## AlCl* on Rh(100), A = 1.16 nm²
RPBE//rev-vdW-DF2 results
remark: not checked against measurements; lies above a mixture of thinner and denser layers in rev-vdW-DF2
coverage-averaged adsorption energy at 3.4/nm², per adsorbate, negative when stable: -3.32 eV
coverage-averaged adsorption energy at 5.2/nm², per adsorbate, negative when stable: -3.31 eV
coverage-averaged adsorption energy at 12.0/nm², per adsorbate, negative when stable: -2.40 eV